amorphous SiO2 film surface with an areal OH density of 4.1/nm², MoO2Cl2 adsorbed on a full inhibitor layer of trimethoxy(phenyl)silane (bound by SiPh(OMe)3 + H* → SiC8H11O2* + CH4O; 2.1 per nm²), in-plane cell area 1.45 nm² by r2SCAN+rVV10 (remark: one patch of a glass that a learned potential made; the slab has a lower form) -> minimum interatomic distance between Cl of the adsorbed molecule and H of the substrate surface 2.40 Å, shortest distance from the molecule's Mo to an inhibitor's O 2.51 Å, minimum interatomic distance between Mo of the adsorbed molecule and O of the substrate surface 2.22 Å, precursor Mo height above the top non-hydrogen atom of the undisturbed layer -2.6 Å, net Bader charge of the adsorbed molecule -0.12 e
β-Si3N4(0001) with 6.0 OH and 6.0 NH per nm², HfCl4 adsorbed on a full inhibitor layer of (dimethylamino)trimethylsilane (bound by SiMe3(NMe2) + H* → SiC3H9* + C2H7N; 2.0 per nm²), less one molecule per cell,, 1.50 nm² cell by r2SCAN+rVV10 (remark: the slab has a lower form) -> minimum interatomic distance between Cl of the adsorbed molecule and H of the substrate surface 2.30 Å, minimum interatomic distance between Hf of the adsorbed molecule and O of the substrate surface 1.96 Å, precursor Hf height above the top non-hydrogen atom of the undisturbed layer -0.3 Å, net Bader charge of the adsorbed molecule -0.17 e